trigonal Li3YSb2 in P-3m1 by r²SCAN → energy of formation -0.98 eV/atom
monoclinic RbCr3TeO8 in C2/m by r²SCAN+U → energy of formation -1.97 eV/atom
tetragonal Fe3GaN4 in I-42m by r²SCAN → energy of formation -0.22 eV/atom
orthorhombic vanadium(IV) bromide in Cmmm by r²SCAN+rVV10 → energy of formation -0.93 eV/atom